At the DFT-HSE06 level, Au on Hf's site in monoclinic HfO2 in P21/c (remark: spin-orbit coupling matters here, and is left out; less sure for a partly filled d or f shell; the host's gap may be too narrow) shows a (-/+) charge transition level above the VBM of 1.37 eV and a (-/+) charge transition level below the CBM of 4.32 eV.

At the DFT-HSE06 level, a B-on-N substitution in beta-Si3N4 in P63/m (2c site, 3-fold coordinated by silicon, average site–Si distance 1.73 Å) (remark: a charge may not be stable; the host's gap may be too narrow) shows a (+/2+) charge transition level above the VBM of 0.22 eV and a (+/2+) charge transition level below the CBM of 5.55 eV.

According to DFT-HSE06, interstitial Cl in CuAu-ordered GaAlAs2 in P-4m2 (an ordered alloy) (remark: a lower state may be missing; this method missed its lab check) has a (-/+) charge transition level above the VBM of 0.96 eV and a (-/+) charge transition level below the CBM of 0.89 eV.

At the DFT-HSE06 level, N on O's site in amorphous In-Ga-Zn oxide (In:Ga:Zn = 5:1:6) (at an O site originally bonded to Ga at 1.82 Å, In at 2.15 Å, In at 2.16 Å) (remark: a learned potential made the glass; not checked against measurements, and a related check on crystals missed; one site in one model; may include the glass's own relaxation) shows a (-/+) charge transition level above the VBM of 2.05 eV.

According to DFT-HSE06, the Si interstitial in cubic GaSb (remark: an unsure finite-size correction; a lower state may be missing; spin-orbit coupling matters here, and is left out; a charge may not be stable; this method missed its lab check) has a (+/2+) charge transition level above the VBM of 0.59 eV, a (+/2+) charge transition level below the CBM of 0.29 eV, a (0/+) charge transition level above the VBM of 0.64 eV and a (0/+) charge transition level below the CBM of 0.24 eV.

According to dielectric-dependent range-separated hybrid r2SCAN, fluorine ad-atom on a free-standing SnO sheet one layer thick (remark: such values missed their lab check) has a (-/+) charge transition level above the VBM of 2.36 eV, a (-/+) charge transition level below the CBM of 3.26 eV and a charge-state transition energy E(+1/-1) on the absolute vacuum scale of -4.70 eV.

According to rev-vdW-DF2, interstitial S inside the layer in free-standing monolayer WS2 (2H) under 4% biaxial tension (remark: the same atoms are lower as another defect; an unsure charge correction; such values missed their lab check) has a (2-/0) charge transition level above the VBM of 1.59 eV, a (2-/0) charge transition level below the CBM of -0.58 eV and a charge-state transition energy E(0/-2) on the absolute vacuum scale of -4.15 eV.

At the DFT-HSE06 level, P on Si's site in HfSiO4 in I41/amd (net spin 1 μB at charge -4 and 0 μB at charge -5) (remark: it has rearranged away from the named sites; one charge is never the lowest (negative U); an unsure charge correction) shows a (5-/4-) charge transition level above the VBM of 6.52 eV and a (5-/4-) charge transition level below the CBM of 0.73 eV.

At the DD-RSH-CAM level, the Li interstitial in hexagonal La2O3 in P-3m1 (remark: a lower state may be missing; a less sure level; may be too shallow; r2SCAN misplaces the host's 4f levels; the carriers may be the host's own; the host's gap may be too wide; this method missed its lab check) shows a (0/+) charge transition level above the VBM of 5.50 eV and a (0/+) charge transition level below the CBM of 0.78 eV.

In the lab, Si (Fd-3m) shows a defect level below the conduction band of 0.045 eV (for N, donor, electrical) and a defect level below the conduction band of 0.33 eV (for N, donor, off-center substitutional site). At the DD-r2SCAN level, N on a lattice site in diamond cubic Si in Fd-3m (N↑ − N↓ equivalent to 0 μB at q = +1 and 1 μB at q = 0) shows a (0/+) charge transition level above the VBM of 0.34 eV and a (0/+) charge transition level below the CBM of 0.81 eV.

At the r2SCAN with HSE06 band edges level, the O interstitial in zincblende BN (remark: a lower state may be missing; the host's gap may be too narrow) shows a (0/+) charge transition level above the VBM of 1.61 eV and a (0/+) charge transition level below the CBM of 4.18 eV.

According to DD-r2SCAN, interstitial O in alpha-quartz SiO2 in P3221 (net spin moment: 1 μB for charge -1, 0 μB for charge -2, metastable defect configuration for charge -1) has a (2-/-) charge transition level above the VBM of 6.20 eV and a (2-/-) charge transition level below the CBM of 4.38 eV.

At the DFT-r2SCAN level, a N antisite on the Al site in wurtzite AlN in P63mc (net spin moment: 0 μB for charge 0, 1 μB for charge -1, metastable defect configuration for charge 0) (remark: this method missed its lab check) shows a (-/0) charge transition level above the VBM of 1.98 eV and a (-/0) charge transition level below the CBM of 2.93 eV.

At the DFT-HSE06 level, the Ni interstitial embedded within the layer of free-standing monolayer GaSe (remark: such values missed their lab check) shows a (0/+) charge transition level above the VBM of 1.13 eV, a (0/+) charge transition level below the CBM of 1.72 eV, a charge-state transition energy E(+1/0) on the absolute vacuum scale of -5.18 eV, a (-/0) charge transition level above the VBM of 2.99 eV, a (-/0) charge transition level below the CBM of -0.14 eV and a charge-state transition energy E(0/-1) on the absolute vacuum scale of -3.32 eV.

At the DFT-HSE06 level, the Zn interstitial in 4H-SiC (remark: a lower state may be missing; the host's gap may be too narrow; this method missed its lab check) shows a (0/2+) charge transition level above the VBM of 2.57 eV and a (0/2+) charge transition level below the CBM of 0.57 eV.

At the DFT-HSE06 level, O at an interstitial site in amorphous In-Ga-Zn oxide (In:Ga:Zn = 1:1:2 at. ratio) (at a site where it rests at charge 0 as a peroxide ion, with O bonded to Ga at 2.14 Å, Zn at 2.16 Å, In at 2.22 Å, and O bonded to Ga at 1.91 Å, Zn at 2.10 Å, Zn at 2.11 Å) (remark: a learned potential made the glass; not checked against measurements, and a related check on crystals missed; one site in one model) shows a (2-/0) charge transition level above the VBM of 1.53 eV.

According to DFT-HSE06, the Si interstitial in Pb2ZrTiO6 in R3m (remark: a lower state may be missing; the host's gap is unsure; this method missed its lab check) has a (2+/4+) charge transition level above the VBM of 3.03 eV and a (2+/4+) charge transition level below the CBM of 0.90 eV.

At the G0W0@r2SCAN + r2SCAN relaxation energies level, the C interstitial in zincblende AlP in F-43m (remark: a lower state may be missing; a charge may not be stable; not converged with the cell's size; not checked against measurements) shows a (+/2+) charge transition level above the VBM of 0.44 eV and a (2-/-) charge transition level above the VBM of 2.46 eV.

At the DFT-r2SCAN level, Be on C's site in C in Fd-3m (net spin 2 μB at charge 0 and 1 μB at charge -1) (remark: the spin is unsure; this method missed its lab check) shows a (-/0) charge transition level above the VBM of 0.73 eV and a (-/0) charge transition level below the CBM of 3.63 eV.

According to rev-vdW-DF2, Pd atom adsorbed on the surface of a freestanding 1T-PtSe2 monolayer (remark: such values missed their lab check) has a (0/+) charge transition level above the VBM of -0.06 eV, a (0/+) charge transition level below the CBM of 1.36 eV, a charge-state transition energy E(+1/0) on the absolute vacuum scale of -5.92 eV, a (-/0) charge transition level above the VBM of 1.54 eV, a (-/0) charge transition level below the CBM of -0.24 eV and a charge-state transition energy E(0/-1) on the absolute vacuum scale of -4.32 eV.

At the DD-r2SCAN level, the complex formed by a N-on-O substitution and a Si-on-Ga substitution in InGaZnO4 in P2/m (ordered cation arrangement, most stable geometry at each charge q) (remark: not checked against measurements) shows a (+/2+) charge transition level above the VBM of 0.90 eV, a pressure coefficient of the (+2/+1) transition level relative to the valence band maximum of -28 meV/GPa and a shift per unit pressure of the (+2/+1) trap depth measured from the conduction band edge, EC − ET of 51 meV/GPa.

According to dielectric-dependent range-separated hybrid r2SCAN, S-site Br in free-standing 1T-PtS2 single layer (remark: such values missed their lab check) has a (0/+) charge transition level above the VBM of 1.58 eV, a (0/+) charge transition level below the CBM of 1.58 eV, a charge-state transition energy E(+1/0) on the absolute vacuum scale of -5.69 eV, a (-/0) charge transition level above the VBM of 2.59 eV, a (-/0) charge transition level below the CBM of 0.57 eV and a charge-state transition energy E(0/-1) on the absolute vacuum scale of -4.67 eV.

According to DFT-HSE06, a Ti-on-Li substitution in ferroelectric LiTaO3 in R3c (remark: less sure for a partly filled d or f shell; the host's gap is unsure; this method missed its lab check) has a (2+/3+) charge transition level above the VBM of 3.71 eV, a (2+/3+) charge transition level below the CBM of 1.78 eV, a (+/2+) charge transition level above the VBM of 4.74 eV and a (+/2+) charge transition level below the CBM of 0.75 eV.

According to G0W0@r2SCAN + r2SCAN relaxation energies, a Sb-on-Al substitution in alpha-AlF3 (remark: an unsure finite-size correction; the host's gap may be too narrow; not converged with the cell's size; not checked against measurements) has a (+/2+) charge transition level above the VBM of 5.69 eV.